HSE06 gives tetragonal Ba5AuAg4 (P4/mmm, #123) (remark: doubtful: it includes the strain energy of another functional's geometry) a formation enthalpy of -0.30 eV atom⁻¹.
r2SCAN gives ZnCd7SeTe7 (Pmm2) a formation enthalpy of -0.57 eV atom⁻¹.